Computed values

optB88-vdW//r2SCAN+rVV10 predicts that the reaction Mo(CO)6 → Mo(CO)6* (between the inhibitors) at a full inhibitor layer of (dimethylamino)trimethylsilane (bound by SiMe3(NMe2) → SiC5H14N* + ½ H2; 2.0 per nm²) on clean (110) surface of tungsten (1.48 nm² cell) (remark: not checked against measurements; the inhibitors move aside, over an unknown barrier; the top may be a constrained point on the way into the layer) has an ETS − E(separated reactants) of -0.34 eV.

r2SCAN+rVV10 gives the reaction [C6H6N]* + Ru(tmm)(CO)3 → [C6H6N]Ru(tmm)(CO)2* + CO (Ru(tmm)(CO)3 = tricarbonyl(trimethylenemethane)ruthenium) at a full inhibitor layer of aniline (bound by aniline + OH* → C6H6N* + H2O; 2.3 per nm²) on monoclinic ZrO2(-111), hydroxylated (4.5 bridging OH per nm²) (1.33 nm² cell) (remark: not checked against measurements; an unconfirmed saddle) an ETS − E(separated reactants) of 1.16 eV and an activation energy from the adsorbed state of 2.04 eV.

PBE0-D3(BJ) on r2SCAN+rVV10 geometries gives the reaction Se-Se + HF → Se-F + H-Se of one molecule with one Se-Se bond in GeSe2 (amorphous) (mean over 2 typical bonds) (remark: barely checked against measurements; a learned potential made the glass; probably about 0.2 eV too low, to judge by coupled cluster on molecules; many such bonds gave no path; at some sites the attacked bond doesn't fully break; at some sites a higher saddle may lie on the way) a relative TS energy ΔETS (w.r.t. the gas-phase reactant and guest-free glass) of 2.15 eV and a transition-state energy above the molecule's lowest state beside the bond of 2.47 eV.

rev-vdW-DF2 on r2SCAN+rVV10 geometries gives the reaction Ti-O + H2O → Ti-OH + H-O of one molecule with one Ti-O bond in SrTiO3 (amorphous) (lowest found in a search over such bonds) (remark: barely checked against measurements; a learned potential made the glass; probably about 0.2 eV too low, to judge by coupled cluster on molecules; the search is unsure in glasses with a metal; the molecule may have easier ways to react; the attacked bond doesn't fully break; a higher saddle may lie on the way) a relative TS energy ΔETS (w.r.t. the gas-phase reactant and guest-free glass) of -0.36 eV.

ωB97M-V//r2SCAN+rVV10 gives the reaction O-[C3H9Si]* + RuCpEt(CO)2 → O-Ru(C5H5)(CO)2* + [C3H9Si]Et (RuCpEt(CO)2 = dicarbonyl(cyclopentadienyl)(ethyl)ruthenium) at a full inhibitor layer of (dimethylamino)trimethylsilane (bound by SiMe3(NMe2) + H* → SiC3H9* + C2H7N; 2.8 per nm²) on non-crystalline SiO2 with 4.1 surface OH groups per square nanometer (1.45 nm² cell) (remark: not checked against measurements; from a constrained structure, not a true saddle; one patch of a glass that a learned potential made; the slab has a lower form) an ETS − E(separated reactants) of 3.15 eV and an activation energy from the adsorbed state of 3.86 eV.

HSE06-D3(BJ)//r2SCAN+rVV10 predicts that the reaction [C5H7O2]* + Hf(MeCp)2Me2 → Me* + [C5H7O2]Hf(MeCp)2Me (Hf(MeCp)2Me2 = dimethylbis(methylcyclopentadienyl)hafnium) at a full inhibitor layer of acetylacetone (enol) (bound by Hacac + NH2* → C5H7O2* + NH3; 3.4 per nm²) on amorphous Si3N4 with 4.3 NH2 and 4.3 NH per nm² (1.16 nm² cell) (remark: not checked against measurements; from a constrained structure, not a true saddle; its edge-sharing tetrahedra may be unusually reactive; one patch of a glass that a learned potential made; the slab has a lower form) has an ETS − E(separated reactants) of 3.62 eV and an activation energy from the adsorbed state of 4.42 eV.

HSE06-D3(BJ)//r2SCAN+rVV10 gives the reaction O-H* + InCp → O-In* + CpH (InCp = (cyclopentadienyl)indium) on amorphous Al2O3 with 7.2 OH per nm² (1.11 nm² cell) (remark: r2SCAN+rVV10 missed its lab check on barriers; one patch of a glass that a learned potential made; the slab has a lower form) an ETS − E(separated reactants) of -0.14 eV.

optB88-vdW//r2SCAN+rVV10 predicts that the reaction Ru(tmm)(CO)3 → Ru(tmm)(CO)2* + CO* (Ru(tmm)(CO)3 = tricarbonyl(trimethylenemethane)ruthenium) at a full inhibitor layer of butylamine (bound by BuNH2 → C4H10N* + ½ H2; 6.1 per nm²), less one molecule per cell, on clean (111) surface of copper (1.48 nm² cell) (remark: not checked against measurements; an unconfirmed saddle) has an ETS − E(separated reactants) of 2.50 eV, an activation energy from the adsorbed state of 3.21 eV and a shift of the transition-state energy by the inhibitor, inhibited less uninhibited surface, each at its best site of 2.54 eV.

r2SCAN+rVV10 predicts that the reaction MoO2Cl2 → MoO2Cl* + Cl* at a full inhibitor layer of pyridine (bound by pyridine → C5H4N* + ½ H2; 4.5 per nm²), less one molecule per cell, on bare TiN(100) (1.78 nm² cell) (remark: not checked against measurements; from a constrained structure, not a true saddle) has an ETS − E(separated reactants) of -1.80 eV and a shift of the transition-state energy by the inhibitor, inhibited less uninhibited surface, each at its best site of 2.15 eV.

optB88-vdW//r2SCAN+rVV10 gives the reaction RuCp2 → C10H9Ru* + H* (by C-H scission; RuCp2 = bis(cyclopentadienyl)ruthenium) at a full inhibitor layer of aniline (bound by aniline → C6H6N* + ½ H2; 1.9 per nm²), less one molecule per cell, on clean (0001) surface of ruthenium (1.57 nm² cell) (remark: not checked against measurements) an ETS − E(separated reactants) of -1.14 eV, an activation energy from the adsorbed state of 0.82 eV, a shift of the transition-state energy by the inhibitor, inhibited less uninhibited surface, each at its best site of 0.41 eV and a final-state energy with products adsorbed, relative to reactants at infinite separation of -1.68 eV.

r2SCAN on r2SCAN+rVV10 geometries gives the reaction Si-H + HF → Si-F + H2 of one molecule with one Si-H bond in Si36N22C28H54 model of a-SiCN:H at 39 at% H (at one 1.5 Å bond picked for a low transition state, with the attacked Si bonded to 1 H, 2 N and 1 C, and the leaving H to 1 Si) (remark: barely checked against measurements; the glass is a bond-switching model; probably about 0.2 eV too low, to judge by coupled cluster on molecules; the highest of 2 saddles) a relative TS energy ΔETS (w.r.t. the gas-phase reactant and guest-free glass) of 0.78 eV and a transition-state energy above the molecule's lowest state beside the bond of 1.04 eV.

RPBE//r2SCAN+rVV10 gives the reaction Ru(dmbd)(CO)3 → C9H9O3Ru* + H* (by C-H scission, on the surface's metal atoms; Ru(dmbd)(CO)3 = tricarbonyl(2,3-dimethylbutadiene)ruthenium) on Mo(110), with half a layer of O in threefold hollows (2×1) (1.12 nm² cell) (remark: r2SCAN+rVV10 missed its lab check on barriers) an ETS − E(separated reactants) of 2.76 eV.